Computed values

## a single Mo adatom at a close-packed step, with Si in every second site of its edge, of Mo(110)
RPBE results
remark: the adatom is metastable, as it's lower once it enters or rearranges the surface; the added element's arrangement is assumed
adatom energy at the step bottom relative to the terrace: -0.293 eV